Computed values

(10-10)-oriented Al5Co surface in P-3m1, no. 164, slab thickness = 9.7 Å by PBEsol+DMFT -> computed band gap 0.00 eV
(10-10)-oriented Ga3ZnY3Ge2 surface in P-62m, no. 189, slab thickness = 6.1 Å by HISS -> density of states within about 0.2 eV of the Fermi level 0.227 states/eV per atom